Simulation summary

At the HSEsol level, the (100) face of Ag1 Ti2 (#139) (5.8 Å film) (remark: doubtful: it includes the strain energy of another functional's geometry) shows a surface energy σ of 2.17 J/m2.
At the HSE level, the (010) surface of MgY2F8 (C2/m) (10.5 Å film) shows a surface energy σ of 0.64 J/m2.
At the r2SCAN+SOC level, the (100) surface of CuSn2 (Pnma) (5.3 Å film) (remark: doubtful: it includes the strain energy of another functional's geometry) shows a surface energy σ of 0.50 J/m2.
At the r²SCAN level, the (11-20) face of Al2 C2 Nb3 Zr1 (#156) (6.3 Å film) shows a surface energy σ of 2.46 J/m2.
According to GGA-PBEsol, the (100) face of Hf2 Ir1 O8 W1 (#35) (10.2 Å film) (remark: doubtful: the cell isn't fully relaxed) has a surface energy σ of 1.72 J/m2.
According to r²SCAN, the (100) face of Ba4 La1 O5 (#79) (4.3 Å film) has a surface energy σ of 0.59 J/m2.
According to r2SCAN+SOC, the (010) face of Pt1 Si2 (#58) (12.0 Å film) has a surface energy σ of 1.47 J/m2.
At the r2SCAN+rVV10 level, the (010) surface of ScTeSe (Cmcm) (14.5 Å film) shows a surface energy σ of 0.69 J/m2.